Computed values

cubic Ta-Nb-Pt compound Ta2NbPt [Fm-3m] / SevenNet-0 (machine-learned potential) / polycrystalline longitudinal sound velocity: 3.881 km s⁻¹ / shear sound speed (polycrystalline): 1.002 km s⁻¹ / θD from elastic constants: 131.6 K
trigonal barium zinc bismuth hydride BaZnBiH [P3m1] / MACE-MPA-0 (machine-learned potential) / mean atomic volume: 25 Å^3/atom